Computed values

- copper gold indium antimonide (Cu2Au2InSb) (space group #44): PBEsol mean density of states in a window of roughly ±0.4 eV centred on E_F 0.285 states/eV per atom
- lanthanum tantalum germanide (LaTaGe) (space group #129), (1 0 0) facet, d_slab = 6.1 Å: HSE06 (remark: doubtful: it includes the strain energy of another functional's geometry) E_surf 1.66 J/m²
- silver indium selenide, slab model of the (11-20) surface, slab thickness of about 9 Å, indexed in the ordered cell, Se atoms nearest the surface replaced with Te: LDA calculated E_g 0.57 eV
- Ba3SrTa2O9 (space group P-3m1): evGW0@r2SCAN calculated largest energy gap near the Fermi level 5.451 eV, calculated E_LUMO − E_HOMO 5.451 eV
- NiCu2Al2, (0001) film, about 10 Å thick (on the ordered crystal's own axes): r2SCAN mean density of states in a window of roughly ±0.2 eV centred on E_F 0.595 states/eV per atom
- MnFe2Si (space group Fm-3m), Co substituting for Fe, 1 in 16: PBEsol substitutional energy -0.10 eV
- Fe6PdNi5 intermetallic (space group #65): r2SCAN calculated E_g 0.00 eV
- Ru5Ni2 intermetallic (space group #166), (0001) facet, d_slab = 14.8 Å: PBEsol E_surf 3.02 J/m²
- Ag3Cu2NiSn2 (space group P-4m2), Au substituting for Ni, 1 in 4: LDA mean density of states in a window of roughly ±0.4 eV centred on E_F 0.338 states/eV per atom
- Mg4CuZn intermetallic (space group #97), (1 0 0) facet, d_slab = 16.4 Å: HSE12s calculated E_g 0.00 eV
- Ca4Ir intermetallic (space group #141), Ru_Ir center, 1 in every 6 substituted: HSE06 substitutional energy 1.64 eV
- InSb5Te9 (space group #1), neutral Sb_i center, 30-atom supercell, referenced to the pure elements: r2SCAN+D3(BJ) defect formation energy 2.00 eV
- CoNi3Cu2 intermetallic (space group #31): r2SCAN net spin moment 0.62 μB per atom
- LaRh2P2 (space group I4/mmm), neutral P-on-Rh antisite (4-fold site), 30-atom cell: r2SCAN average outward displacement of the defect's nearest neighbors 0.204 angstrom, maximum atomic displacement in the host lattice 0.232 angstrom
- nickel bismuthide (space group #63), (1 0 0) facet, d_slab = 7.4 Å: HSE03+SOC calculated E_g 0.00 eV [lab value: bulk NiBi (B8_1, P63/mmc): band gap = 0 eV (a metal, no gap)]
- ScAl2N3 (space group I-4m2): HSE06 calculated largest energy gap near the Fermi level 3.626 eV, calculated E_LUMO − E_HOMO 3.626 eV